Computed values

Formula; System; Method; Remark; Core-level Zr 3d5/2 binding energy (from the vacuum level of the adsorbate-free surface, calibrated to one measured line) [eV]
hydroxylated monoclinic ZrO2(001) surface (7.5 bridging OH/nm²); "surface Zr atom (bonded to 6 O, and to Cl of the adsorbate; 1.1 Å below the adsorbate-free surface's top heavy atom) beside reacted SiMe3Cl (split into C3H9Si (on O) and Cl (on Zr)), coverage 0.93 per nm²"; HSE06 ΔSCF on r2SCAN+rVV10 geometries; "its lab check passed, but had no case like this; its calibration, in a metal, may not carry over; other products may be lower; less sure for a transition metal in a compound"; 186.54